First-principles data

## HfZrO4 (Pc), N on O's site, on the O site with 2 Hf + 1 Zr neighbours at a mean 2.11 Å, net spin 1 μB at charge 0 and 0 μB at charge -1, in a metastable form at charge -1
HISS results
remark: one charge is never the lowest (negative U); this method missed its lab check
transition level above valence band (0/-1): 2.97 eV
transition level below conduction band (0/-1): 3.53 eV

## c-indium sesquioxide, rhenium replacing indium (Re_In), In site in a shell of 6 O, mean radius 2.19 Å, charge states +3 and +2 with net moments of 1 μB and 2 μB respectively
DFT-HSE06 results
transition level above valence band (+3/+2): 1.58 eV
transition level below conduction band (+3/+2): 1.03 eV